Computed values

According to harmonic transition-state theory on rev-vdW-DF2, CH2CCHC(a) → CH2C(a) + CHC(a) on carbon-precovered iridium (111) at 3.9 C nm⁻² (1.03 nm² of surface per periodic cell) (remark: this method missed its lab check on clean surfaces' barriers; the layer rearranges into a higher form than its reference, and a lower one may exist; the search may have missed a lower arrangement of the layer) has a log10 of the forward rate constant in s⁻¹ (200 °C) of -2.9, a log10 of the forward rate constant in s⁻¹ (300 °C) of 0.0, a log10 of the forward rate constant in s⁻¹ (400 °C) of 2.1 and a log10 of the backward rate constant in s⁻¹ (300 °C, per site at unit coverages) of 4.1. At the PBEsol ΔSCF on r2SCAN+rVV10 geometries level, a Cl atom (bonded to 3 Pd of the surface) of reacted SiCl4 (split into Cl3Si (on Pd) and Cl (on Pd)) on bare Pd(111) (coverage 0.95 per nm²) (remark: not checked against measurements; other products may be lower) shows a core-level Cl 2p3/2 binding-energy shift (relative to Cl bonded to Si in gaseous SiCl4, after adding the adsorbate-free surface's work function) of -3.15 eV. At the HSE06 level, a tellurium dopant on a phosphorus site complexed with a gallium vacancy defect in GaP (lowest-energy configuration for each charge state) (remark: not checked against measurements) shows a change in formation energy at a hydrostatic volume change of -1.5% (charge -2, Fermi level at the valence band top) of -17 meV, a change in formation energy at a hydrostatic volume change of +1.5% (charge -2, Fermi level at the valence band top) of 3 meV, a change in formation energy at -2% biaxial strain in the (001) plane in the most favourable orientation (charge -2, Fermi level at the valence band top) of -213 meV, a change in formation energy at +2% biaxial strain in the (001) plane in the most favourable orientation (charge -2, Fermi level at the valence band top) of -295 meV, a change in formation energy at -1% strain under uniaxial stress along [110] in the most favourable orientation (charge -2, Fermi level at the valence band top) of -138 meV and a change in formation energy at +1% strain under uniaxial stress along [110] in the most favourable orientation (charge -2, Fermi level at the valence band top) of -80 meV. At the r2SCAN level, aluminum at a substitutional site complexed with tin at a substitutional site in cubic C in Fd-3m (lowest-energy configuration for each charge state) shows a transition level above valence band (+1/0) of 2.64 eV, a pressure coefficient of the transition level's height above the valence band (+1/0) of 10 meV/GPa and a pressure coefficient of the transition level's depth below the conduction band (+1/0) of -5 meV/GPa.